First-principles data

orthorhombic RbCuO2 (#63); PBEsol+DMFT; largest lasting moment of a d shell in the paramagnet 0.000 μB; largest instantaneous moment of a d shell 0.827 μB
tetragonal Hf4Te3Se (#107); rev-vdW-DF2; density of states within about 0.4 eV of the Fermi level 0.639 states/eV per atom
orthorhombic BaSr3H4N4 (#44); PBEsol (remark: doubtful); static dielectric constant 14.8
monoclinic Cd5S4Se (#8); PBEsol; volume 25.3 Å³ per atom